r²SCAN+SOC gives a Zr dopant on a Ca site (Zr_Ca) in orthorhombic CaCuIn2 [#63] (1 in 8) (remark: doubtful: it includes the strain energy of another functional's geometry) a substitution energy of 1.11 eV. DFT-r2SCAN gives a Cu dopant on a Pt site (Cu_Pt) (14-fold site) in tetragonal Pt3NiAl4 [#123] (1 in 12) a substitution energy of 1.02 eV. PET-OMAD-S (machine-learned potential) predicts that a Bi dopant on an As site (Bi_As) in luzonite Cu3AsS4 (1 in 4) has a substitution energy of 0.17 eV. BEEF-vdW predicts that Hf substituting for In in PdIn [Pm-3m] (1 in 16) has a substitution energy of -0.61 eV. r²SCAN+rVV10 predicts that a Ge dopant on an Al site (Ge_Al) (site 4 of 4) in monoclinic ordered Ga0.5Al0.5As0.875Sb0.125 [#8] (1 in 8) has a substitution energy of 1.95 eV. MACE-MPA-0 (machine-learned potential) predicts that C substituting for P (site 1 of 4) in In2PAs [Cm] (1 in 8) has a substitution energy of 2.81 eV. DFT-r2SCAN gives a Na dopant on a K site (Na_K) in hexagonal potassium dichloroiodate [#194] (1 in 8) a substitution energy of 0.48 eV. DFT-PBEsol gives a Nb dopant on a Te site (Nb_Te) in a sheet of ZrTeS4 (1 in 6) a substitution energy of -2.64 eV. MACE-MPA-0 (machine-learned potential) predicts that a Bi dopant on a Sn site (Bi_Sn) in Ruddlesden–Popper Ba3Sn2O7 (1 in 4) has a substitution energy of 2.13 eV. rVV10 predicts that an I dopant on a Se site (I_Se) (site 2 of 4) in orthorhombic ordered In0.25Ga0.75Se [#25] (1 in 16) has a substitution energy of 0.92 eV. DFT-r2SCAN predicts that an In dopant on a Si site (In_Si) (site 5 of 5) in trigonal PtNi3Si5 [#156] (1 in 20) has a substitution energy of 1.48 eV. DFT-HSE06 gives Sn substituting for Pb in Cs2PbCrCl6 [I4/m] (1 in 4) (remark: doubtful: it includes the strain energy of another functional's geometry) a substitution energy of 0.60 eV. DFT-PBEsol gives a P dopant on a S site (P_S) in tetragonal AgCuHgGeS4 [#82] (1 in 16) a substitution energy of 1.00 eV. TM predicts that a Mn dopant on an Al site (Mn_Al) in Heusler TiCu2Al (1 in 8) (remark: doubtful: it includes the strain energy of another functional's geometry) has a substitution energy of 1.28 eV. r²SCAN+SOC gives an Al dopant on a Hg site (Al_Hg) (site 3 of 3) in trigonal ordered Hg0.375Zn0.625S0.75Se0.25 [#156] (1 in 9) (remark: doubtful: it includes the strain energy of another functional's geometry) a substitution energy of -1.08 eV. r²SCAN+D3(BJ) gives an As dopant on a S site (As_S) (next to 1 Mo and 2 Re) in orthorhombic NbMo2ReS8 [#25] (1 in 16) a substitution energy of 0.40 eV.